beta-Ga2O3 [C2/m], Zn_Ga-Ti_Ga complex, charge +1, spin 1/2, on the Ga site with 4 O at a mean 1.84 Å and the Ga site with 6 O at a mean 2.00 Å, about C1 symmetry, nucleus: Ga with 4 O at 1.82 to 1.87 Å, 3.24 Å from the atom with the most spin
functional: DD-PBE0 on HSE06 geometries
remark: the sign means little, as η is near 1
⁶⁹Ga quadrupole coupling constant: 18.5 MHz

GaN, F_i-Sn_Ga complex, charge +1, spin 1/2, about C1 symmetry, nucleus: Ga with 4 N at 1.94 to 1.95 Å, 1.95 Å from the atom with the most spin
functional: DD-PBE0 on HSE06 geometries
⁶⁹Ga quadrupole coupling constant: 16.5 MHz
local spin population from Voronoi analysis: -0.006 electrons

baddeleyite (ZrO2), Ga_Zr center, charge +2, spin 3/2, about C1 symmetry, nucleus: Ga with 5 O at 1.87 to 2.17 Å, part of the defect, 2.17 Å from the atom with the most spin
functional: DD-PBE0 on HSE06 geometries
remark: a lower, rearranged state exists
⁶⁹Ga quadrupole coupling constant: -25.9 MHz
local spin population from Voronoi analysis: -0.011 electrons

α-quartz SiO2, Sn_Si-Ga_Si complex, charge 0, spin 1/2, about C1 symmetry, nucleus: Ga with 4 O at 1.75 to 1.98 Å, part of the defect, 1.98 Å from the atom with the most spin
functional: PBEsol on HSE06 geometries
⁶⁹Ga quadrupole coupling constant: 55.8 MHz
local spin population from Voronoi analysis: -0.009 electrons

HfZrO4 [Pc], Ga on Hf's site next to a vacancy of O, polar orthorhombic phase, Hf and Zr in alternate (001) planes, charge 0, spin 1/2, on the O site with 2 Hf and 1 Zr at a mean 2.11 Å, about C1 symmetry, nucleus: Ga with 5 O at 1.99 to 2.27 Å, part of the defect and with the most spin
functional: PBEsol on HSE06 geometries
remark: this charge is never the stable one
⁶⁹Ga quadrupole coupling constant: 12.7 MHz
local spin population from Voronoi analysis: 0.382 electrons

InGaZnO4 [P2/m], Zn on Ga's site next to a vacancy of O, Ga and Zn ordered in rows, charge 0, spin 1/2, on the O site with 2 Ga and 2 Zn at a mean 1.99 Å, about Cs symmetry, nucleus: Ga with 5 O at 1.86 to 2.17 Å, 3.35 Å from the atom with the most spin, mean of 2 alike
functional: DD-PBE0 on HSE06 geometries
remark: this charge is never the stable one
⁶⁹Ga quadrupole coupling constant: 10.6 MHz
local spin population from Voronoi analysis: 0.002 electrons

MgO [Fm-3m], Ga on Mg's site next to Ti on Mg's site, charge -1, spin 1, about C2v symmetry, nucleus: Ga with 6 O at 2.18 to 2.43 Å, part of the defect, 2.74 Å from the atom with the most spin
functional: r2SCAN on HSE06 geometries
⁶⁹Ga quadrupole coupling constant: -14.8 MHz
local spin population from Voronoi analysis: -0.013 electrons

AlN, Ga_Al-C_N complex, charge 0, spin 1/2, about C1 symmetry, nucleus: Ga with 1 C at 1.93 Å and 3 N at 1.95 to 1.96 Å, part of the defect, 1.93 Å from the atom with the most spin
functional: HSE06
⁶⁹Ga quadrupole coupling constant: -26.3 MHz
asymmetry of the EFG tensor: 0.24
local spin population from Voronoi analysis: -0.002 electrons
net s-electron spin within the atom's projector augmented-wave sphere: -0.005 electrons
atomic p spin population ρp (PAW sphere): -0.010 electrons
Nd↑ − Nd↓ in the atom's PAW sphere: 0.010 electrons